DFT results

We ran DFT-r2SCAN on Ba1 S2 Sc2 Se2 (No. 66) (remark: without LO-TO splitting) and found that its highest optical phonon frequency at Γ is 383 cm⁻¹.
When zinc blende beryllium sulfide (No. 216) (-1% (110) biaxial strain) is calculated with DFT-PBEsol (remark: without LO-TO splitting), the highest optical phonon frequency at Γ is 596 cm⁻¹.